Simulation summary

crystal & symmetry & method & remark & enthalpy of formation [eV per atom] & lab value \\
\hline
BaSiF₆ & R3̄ & PET-MAD-S 1.6 (machine-learned potential) & - & -3.82 & BaSiF6 (R-3m): formation enthalpy -2894 kJ/mol (298 K) \\
Sc₃GaC & P6₃/mmc & SOGGA & - & -0.58 & - \\
K2InI5 & C2 & DFT-PBEsol & - & -1.16 & - \\
Cs₃KAu₂P₂ & Pm & SOGGA11 & doubtful: it includes the strain energy of another functional's geometry & -0.12 & - \\
TiMo₂VSi₄ & Pmm2 & PET-MAD-S 1.6 (machine-learned potential) & - & -0.29 & - \\
Au₂CdSiS₄ & Pmn2₁ & PET-MAD-S 1.6 (machine-learned potential) & - & -0.46 & - \\
Y₆C₃SeS₂ & C2/m & hybrid DFT (HSE06) & - & -1.46 & - \\
ScCu₃ & P6₃/mmc & MACE-MPA-0 (machine-learned potential) & - & -0.17 & - \\
Y2PtAl3 & R-3m & BEEF-vdW & - & -0.80 & - \\
TiGeO₄ & I4̄m2 & RPA@r2SCAN & - & -2.47 & - \\
RbKPdH₂ & I4mm & MS2 & doubtful: it includes the strain energy of another functional's geometry & -0.21 & - \\
K₂ThCl₄IBr & Cm & DFT (r2SCAN) & - & -2.24 & - \\